gaseous SiMeI2⁺, singlet, cation of: diiodo(methyl)silicon by ωB97X-D3(BJ) -> zero-point energy 1.067 eV, lowest harmonic wavenumber 38 cm-1, highest harmonic wavenumber 3179 cm-1
Si2N2O [Cmc21], vacancy of Si, charge -3, spin 1/2, about C1 symmetry, nucleus: N with 2 Si at 1.63 to 1.64 Å, 2.77 Å from the atom with the most spin by PBEsol on HSE06 geometries -> isotropic ¹⁴N hyperfine coupling a 34.0 MHz, axial ¹⁴N hyperfine coupling b (A∥ = a + 2b) 11.2 MHz, quadrupole coupling eQVzz/h of ¹⁴N -1.51 MHz, net spin on the atom (in its Voronoi cell) 0.243 electrons